Calculated properties

Within r2SCAN meta-GGA, AlGa3N4 in Cm is found to have a longitudinal speed of sound in a polycrystal of 8.087 km/s, a transverse speed of sound in a polycrystal of 4.613 km/s and an elastic Debye temperature of 682.8 K.
Ca4Te3O in Pm-3m was studied in PET-MAD-S 1.6 (machine-learned potential), where its bulk modulus equals 44 GPa.
Within GW (G0W0 from PBEsol), CsRbLi2Hg2Se4 in Cmm2 (on the lattice of CsRbLi2Hg2Te4) is found to have a calculated band gap of 3.05 eV.
Within SevenNet-l3i5 (machine-learned potential), KLi2F3 in I4/mmm is found to have a volume of 12.3 Å³ per atom.